When a neutral Zr-on-W antisite defect in Si3 W2 Zr3 [P6₃/mcm] (32-atom cell) is calculated with PBEsol, the average outward displacement of the defect's nearest neighbors is 0.052 Å and the largest host-atom relaxation distance is 0.072 Å. When a neutral In vacancy (6-fold site) in Cd1 In2 O4 [Imma] (28-atom cell) is calculated with PBEsol, the average outward displacement of the defect's nearest neighbors is 0.212 Å and the largest host-atom relaxation distance is 0.242 Å. When a neutral Cd-on-Cr antisite in spinel CdCr2Se4 [Fd-3m] (28-atom cell) is calculated with PBEsol, the average outward displacement of the defect's nearest neighbors is 0.203 Å and the largest host-atom relaxation distance is 0.264 Å. We ran PBEsol on a neutral As-on-Al antisite (next to 2 As and 2 Sb) in Al3As2Sb [Imm2] (30-atom cell) and found that its average outward displacement of the defect's nearest neighbors is 0.115 Å and its largest host-atom relaxation distance is 0.182 Å. We ran PBE+D3(BJ) on a neutral Pt vacancy (site 2 of 3) in Pt3 S1 Se5 [P3m1] (36-atom cell) and found that its average outward displacement of the defect's nearest neighbors is 0.044 Å and its largest host-atom relaxation distance is 0.197 Å. We ran PBEsol on a neutral In-on-Sb antisite defect (site 2 of 5) in Al3 As1 In3 Sb5 [Pm] (24-atom cell) and found that its average outward displacement of the defect's nearest neighbors is -0.018 Å and its largest host-atom relaxation distance is 0.118 Å. We ran PBE on a neutral Li vacancy in Li1 Na1 O1 [P6₃/mmc] (24-atom cell) and found that its average outward displacement of the defect's nearest neighbors is 0.133 Å and its largest host-atom relaxation distance is 0.164 Å. We ran PBEsol on a neutral Bi-on-Ru antisite defect in Bi1 O3 Ru1 [R3c] (30-atom cell) and found that its average outward displacement of the defect's nearest neighbors is 0.184 Å and its largest host-atom relaxation distance is 0.421 Å. We ran r2SCAN+rVV10 on a neutral Ge-on-Te antisite defect in Ge4 S1 Se2 Te1 [Pm] (32-atom cell) and found that its average outward displacement of the defect's nearest neighbors is -0.120 Å and its largest host-atom relaxation distance is 0.310 Å. When a neutral Sb-on-Sc antisite in half-Heusler ScNiSb [F-43m] (48-atom cell) is calculated with r2SCAN, the average outward displacement of the defect's nearest neighbors is -0.009 Å and the largest host-atom relaxation distance is 0.069 Å. We ran PBE+D3(BJ) on a neutral Ge vacancy (next to 3 Ge and 1 Zn) in Ge2 Si1 Te2 Zn1 [R3m] (24-atom cell) and found that its average outward displacement of the defect's nearest neighbors is -0.303 Å and its largest host-atom relaxation distance is 0.496 Å. When a neutral Sc-on-In antisite defect in ordered Sc₀.₆In₀.₄N [R3̄m] (30-atom cell) is calculated with PBEsol, the average outward displacement of the defect's nearest neighbors is -0.050 Å and the largest host-atom relaxation distance is 0.054 Å. When a neutral Se-on-S antisite defect (site 4 of 4) in In8 S6 Se1 Te1 [Cm] (32-atom cell) is calculated with PBE, the average outward displacement of the defect's nearest neighbors is 0.062 Å and the largest host-atom relaxation distance is 0.120 Å. We ran PBEsol on a neutral P vacancy (next to 1 Al, 2 Ga and 1 In) in Al1 As2 Ga1 In2 P2 [P1] (32-atom cell) and found that its average outward displacement of the defect's nearest neighbors is -0.092 Å and its largest host-atom relaxation distance is 0.828 Å. When a neutral Ge-on-Pt antisite defect in Ge1 Ni1 Pt1 Si1 [P2₁/m] (32-atom cell) is calculated with PBE, the average outward displacement of the defect's nearest neighbors is 0.044 Å and the largest host-atom relaxation distance is 0.351 Å. When a neutral Se-on-Pb antisite in rock-salt PbSe [Fm-3m] (32-atom cell) is calculated with PBE, the average outward displacement of the defect's nearest neighbors is -0.049 Å and the largest host-atom relaxation distance is 0.049 Å. We ran PBEsol on a neutral S vacancy (next to 3 Cd and 1 Zn) in CdZnS2 [P3m1] (36-atom cell) and found that its average outward displacement of the defect's nearest neighbors is -0.282 Å and its largest host-atom relaxation distance is 0.575 Å. We ran PBE+D3(BJ) on a neutral Se vacancy in HfSSe [P-3m1] (24-atom cell) and found that its average outward displacement of the defect's nearest neighbors is 0.051 Å and its largest host-atom relaxation distance is 0.052 Å. We ran rev-vdW-DF2 on a neutral Se-on-Mo antisite defect in Mo1 Se2 Te2 W1 [P3m1] (24-atom cell) and found that its average outward displacement of the defect's nearest neighbors is 0.139 Å and its largest host-atom relaxation distance is 0.296 Å. We ran PBE on a neutral S vacancy (site 2 of 3) in 6H-ZnS [P6₃mc] (36-atom cell) and found that its average outward displacement of the defect's nearest neighbors is -0.154 Å and its largest host-atom relaxation distance is 0.776 Å. When a neutral O vacancy (site 5 of 6) in ordered Mg₀.₅Zn₀.₅O [P3m1] (48-atom cell) is calculated with r2SCAN, the average outward displacement of the defect's nearest neighbors is -0.034 Å and the largest host-atom relaxation distance is 0.121 Å. When a neutral As-on-Te antisite defect (site 3 of 3) in As2 Te3 [C2/m] (30-atom cell) is calculated with PBE+D3(BJ), the average outward displacement of the defect's nearest neighbors is -0.212 Å and the largest host-atom relaxation distance is 0.233 Å. When a neutral Si-on-Co antisite in IrCo3Si4 [R3] (32-atom cell) is calculated with PBEsol, the average outward displacement of the defect's nearest neighbors is 0.025 Å and the largest host-atom relaxation distance is 0.203 Å. When a neutral Se vacancy (next to 1 Mo and 2 W) in WMoSe4 [Pmma] (24-atom cell) is calculated with PBE+D3(BJ), the average outward displacement of the defect's nearest neighbors is -0.066 Å and the largest host-atom relaxation distance is 0.081 Å. We ran r2SCAN on a neutral Sn vacancy in ordered Sn₀.₁₂₅Ge₀.₈₇₅ [Amm2] (32-atom cell) and found that its average outward displacement of the defect's nearest neighbors is -0.336 Å and its largest host-atom relaxation distance is 0.571 Å. When a neutral As vacancy (site 2 of 2) in In5P3As2 [Cm] (30-atom cell) is calculated with PBEsol, the average outward displacement of the defect's nearest neighbors is -0.308 Å and the largest host-atom relaxation distance is 0.437 Å. When a neutral Si vacancy in Si2 Sr1 [P4₃32] (24-atom cell) is calculated with PBEsol, the average outward displacement of the defect's nearest neighbors is -0.097 Å and the largest host-atom relaxation distance is 0.372 Å. We ran PBE+D3(BJ) on a neutral S-on-Mo antisite (site 2 of 2) in TiMo2ReS8 [Pmm2] (24-atom cell) and found that its average outward displacement of the defect's nearest neighbors is 0.071 Å and its largest host-atom relaxation distance is 0.129 Å. When a neutral In vacancy (site 4 of 6) in As1 In3 P2 [P3m1] (36-atom cell) is calculated with LDA, the average outward displacement of the defect's nearest neighbors is -0.337 Å and the largest host-atom relaxation distance is 0.607 Å. When a neutral Ga-on-Cu antisite (site 1 of 2) in Cu6GaSn [P-6m2] (24-atom cell) is calculated with r2SCAN, the average outward displacement of the defect's nearest neighbors is 0.036 Å and the largest host-atom relaxation distance is 0.095 Å. We ran PBE on a neutral C vacancy (4-fold site) in C2 Si1 W1 [P6₃mc] (32-atom cell) and found that its average outward displacement of the defect's nearest neighbors is 0.028 Å and its largest host-atom relaxation distance is 0.528 Å. We ran rVV10 on a neutral Te-on-Ge antisite defect (site 2 of 4) in Ge4 Se7 Sn4 Te1 [Pm] (32-atom cell) and found that its average outward displacement of the defect's nearest neighbors is 0.210 Å and its largest host-atom relaxation distance is 0.680 Å.